Simulation summary

amorphous InGaZnO4 of low density (4.75 g/cm³), metal with a share of the trapped electrons at interstitial H (charge -1; with two electrons trapped on metals) | LAK on r2SCAN geometries (remark: such values missed their lab check; a learned potential made the glass; most sites may ionize in a larger cell; some sites include a lasting rearrangement of the glass; most sites are probably less stable than at charge +1) | size of the quadrupole coupling C_Q of ⁶⁷Zn (mean over 7 sites where that is Zn): 28.6 MHz | size of the quadrupole coupling C_Q of ⁶⁷Zn (lowest of 7 sites where that is Zn): 17.0 MHz | size of the quadrupole coupling C_Q of ⁶⁷Zn (highest of 7 sites where that is Zn): 42.6 MHz | scatter (1σ) of the size of the quadrupole coupling C_Q of ⁶⁷Zn (over 7 sites where that is Zn): 9.9 MHz